First-principles data

- gas-phase dissociative ionization e⁻ + GeMe3(NiPr2) → GeMe2(NiPr2)⁺ + CH3 + 2 e⁻: PBE0-D3(BJ)//ωB97X-D3(BJ) (remark: not checked against measurements) reaction threshold energy from thermochemistry at 0 K 8.63 eV
- gas-phase dissociative ionization e⁻ + Co(EtCp)(OH) → Co(OH)⁺ + EtCp + 2 e⁻: B2GP-PLYP-D3(BJ)//ωB97X-D3(BJ) (remark: not checked against measurements) reaction threshold energy from thermochemistry at 0 K 11.48 eV
- the gas-phase dissociative electron attachment e⁻ + NbCl5(py) → NbCl5⁻ + pyridine, py: pyridine: r²SCAN-D4//ωB97X-D3(BJ) (remark: not checked against measurements) reaction threshold energy from thermochemistry at 0 K -1.86 eV
- gas-phase dissociative electron attachment e⁻ + Ni(MeCp)H → Ni(MeCp)⁻ + H: CCSD(T)//ωB97X-D3(BJ) (remark: not checked against measurements; a ground state's spin is unsure) reaction threshold energy from thermochemistry at 0 K 2.09 eV
- gas-phase dissociative ionization e⁻ + TeMe(NHtBu) → TeMe⁺ + NHtBu + 2 e⁻: PBE0-D3(BJ)//ωB97X-D3(BJ) (remark: not checked against measurements) reaction threshold energy from thermochemistry at 0 K 10.30 eV
- gas-phase dissociative ionization e⁻ + Si(NMe2)(OMe)2 → Si(OMe)2 + NMe2⁺ (rearranged) + 2 e⁻: ωB97M-V//ωB97X-D3(BJ) (remark: not checked against measurements) reaction threshold energy from thermochemistry at 0 K 7.52 eV
- electron-attachment-induced CO loss from gas-phase Cr(CO)5(OH2) giving Cr(CO)4(OH2)⁻: PBE0-D3(BJ)//ωB97X-D3(BJ) (remark: not checked against measurements) reaction threshold energy from thermochemistry at 0 K 0.21 eV
- gas-phase dissociative ionization e⁻ + CoFCl(tmeda) → CoF(tmeda)⁺ + Cl + 2 e⁻, tmeda: tetramethylethylenediamine: B2GP-PLYP-D3(BJ)//ωB97X-D3(BJ) (remark: not checked against measurements) reaction threshold energy from thermochemistry at 0 K 9.73 eV
- gas-phase ion-pair formation e⁻ + SiF3(iPr-amd) → SiF3⁻ + iPr-amd⁺ (rearranged) + e⁻, iPr-amd: N,N'-diisopropylacetamidinato: B2GP-PLYP-D3(BJ)//ωB97X-D3(BJ) (remark: not checked against measurements) reaction threshold energy from thermochemistry at 0 K 7.91 eV
- the gas-phase dissociative ionization e⁻ + MnCp(NH2) → MnCp⁺ + NH2 + 2 e⁻: CCSD(T)//ωB97X-D3(BJ) (remark: not checked against measurements) reaction threshold energy from thermochemistry at 0 K 10.11 eV
- gas-phase dissociative ionization e⁻ + Hf(MeCp)Me → HfMe⁺ + MeCp + 2 e⁻: CCSD(T)//ωB97X-D3(BJ) (remark: not checked against measurements) reaction threshold energy from thermochemistry at 0 K 10.77 eV
- gas-phase dissociative electron attachment e⁻ + Zr(NCO)(NMe2)3 → Zr(NMe2)3⁻ + NCO: PBE0-D3(BJ)//ωB97X-D3(BJ) (remark: not checked against measurements) reaction threshold energy from thermochemistry at 0 K 5.31 eV
- the gas-phase dissociative electron attachment e⁻ + CuCp(NH3) → Cu(NH3)⁻ (as loosely held pieces) + Cp: PBE0-D3(BJ)//ωB97X-D3(BJ) (remark: not checked against measurements) reaction threshold energy from thermochemistry at 0 K 2.27 eV
- the gas-phase dissociative ionization e⁻ + NiH(dmamp) → Ni(dmamp) + H⁺ + 2 e⁻, dmamp: 1-dimethylamino-2-methyl-2-propoxo: ωB97M-V//ωB97X-D3(BJ) (remark: not checked against measurements) reaction threshold energy from thermochemistry at 0 K 16.27 eV
- the gas-phase dissociative ionization e⁻ + ScCl2(OSiMe3) → ScCl2 + OSiMe3⁺ (rearranged) + 2 e⁻: CCSD(T)//ωB97X-D3(BJ) (remark: not checked against measurements) reaction threshold energy from thermochemistry at 0 K 12.31 eV
- the gas-phase dissociative ionization e⁻ + AlMe2(CH2tBu) → AlMe(CH2tBu) + CH3⁺ + 2 e⁻: CCSD(T)//ωB97X-D3(BJ) (remark: not checked against measurements) reaction threshold energy from thermochemistry at 0 K 13.33 eV
- gas-phase dissociative ionization e⁻ + Ti(NMe2)3(SMe) → Ti(NMe2)3⁺ + SMe + 2 e⁻: PBE0-D3(BJ)//ωB97X-D3(BJ) (remark: not checked against measurements) reaction threshold energy from thermochemistry at 0 K 8.92 eV
- gas-phase ion-pair formation e⁻ + BMe2(tBu) → BMe(tBu)⁺ + CH3⁻ + e⁻: CCSD(T)//ωB97X-D3(BJ) (remark: not checked against measurements) reaction threshold energy from thermochemistry at 0 K 10.17 eV
- the gas-phase dissociative ionization e⁻ + SnMe3(NCO) → SnMe2(NCO) + CH3⁺ + 2 e⁻: CCSD(T)//ωB97X-D3(BJ) (remark: not checked against measurements) reaction threshold energy from thermochemistry at 0 K 12.81 eV
- gas-phase dissociative electron attachment e⁻ + VCl3(NMe2) → VCl2(NMe2)⁻ + Cl: CCSD(T)//ωB97X-D3(BJ) (remark: not checked against measurements; some of this molecule's thresholds have a large triples correction; spin-contaminated) reaction threshold energy from thermochemistry at 0 K 1.78 eV
- gas-phase dissociative electron attachment e⁻ + Zr(OMe)4(OMe2) → Zr(OMe)3(OMe2)⁻ (as loosely held pieces) + OCH3: B2GP-PLYP-D3(BJ)//ωB97X-D3(BJ) (remark: not checked against measurements) reaction threshold energy from thermochemistry at 0 K 4.91 eV
- gas-phase dissociative electron attachment e⁻ + MnCp(CO)2(CNMe) → Mn(CO)2(CNMe)⁻ + Cp, CNMe: methyl isocyanide: B2GP-PLYP-D3(BJ)//ωB97X-D3(BJ) (remark: not checked against measurements; the double hybrid and the other functionals disagree) reaction threshold energy from thermochemistry at 0 K 5.53 eV
- gas-phase dissociative ionization e⁻ + GeCl2(NMe3) → GeCl2 + NMe3⁺ + 2 e⁻: CCSD(T)//ωB97X-D3(BJ) (remark: not checked against measurements) reaction threshold energy from thermochemistry at 0 K 9.04 eV
- the gas-phase dissociative electron attachment e⁻ + SbCl2(NEtMe) → SbCl2⁻ + NEtMe: PBE0-D3(BJ)//ωB97X-D3(BJ) (remark: not checked against measurements; a ground state's spin is unsure) reaction threshold energy from thermochemistry at 0 K 0.49 eV
- the gas-phase ion-pair formation e⁻ + MoO2Cl2(AsH3) → MoOCl2(AsH3)⁺ + O⁻ + e⁻: CCSD(T)//ωB97X-D3(BJ) (remark: not checked against measurements; some of this molecule's thresholds have a large triples correction) reaction threshold energy from thermochemistry at 0 K 11.78 eV
- the gas-phase dissociative ionization e⁻ + MoO2H(iPr-amd) → MoO2(iPr-amd)⁺ + H + 2 e⁻, iPr-amd: N,N'-diisopropylacetamidinato: r²SCAN-D4//ωB97X-D3(BJ) (remark: not checked against measurements) reaction threshold energy from thermochemistry at 0 K 9.36 eV
- dissociative electron ionisation of an isolated Cr(CO)4(OH2) molecule into Cr(CO)4⁺, neutral H2O and 2 outgoing electrons: PBE0-D3(BJ)//ωB97X-D3(BJ) (remark: not checked against measurements; a ground state's spin is unsure) reaction threshold energy from thermochemistry at 0 K 7.91 eV
- gas-phase ion-pair formation e⁻ + MnCp(CO)(PH3) → MnCp(PH3)⁻ (as loosely held pieces) + CO⁺ + e⁻: r²SCAN-D4//ωB97X-D3(BJ) (remark: not checked against measurements; a ground state's spin is unsure) reaction threshold energy from thermochemistry at 0 K 15.44 eV
- gas-phase dissociative ionization e⁻ + La(OH)(OiPr)2 → La(OiPr)2 + OH⁺ + 2 e⁻: PBE0-D3(BJ)//ωB97X-D3(BJ) (remark: not checked against measurements) reaction threshold energy from thermochemistry at 0 K 17.88 eV
- gas-phase dissociative ionization e⁻ + BPhCl2 → BPhCl⁺ + Cl + 2 e⁻: PBE0-D3(BJ)//ωB97X-D3(BJ) (remark: not checked against measurements) reaction threshold energy from thermochemistry at 0 K 11.55 eV
- gas-phase dissociative ionization e⁻ + Nb(O)HEt2 → Nb(O)Et2⁺ + H + 2 e⁻: ωB97M-V//ωB97X-D3(BJ) (remark: not checked against measurements) reaction threshold energy from thermochemistry at 0 K 9.44 eV
- gas-phase ion-pair formation e⁻ + Hf(SiCl3)(NMe2)3 → Hf(NMe2)3⁺ + SiCl3⁻ + e⁻: PBE0-D3(BJ)//ωB97X-D3(BJ) (remark: not checked against measurements) reaction threshold energy from thermochemistry at 0 K 5.94 eV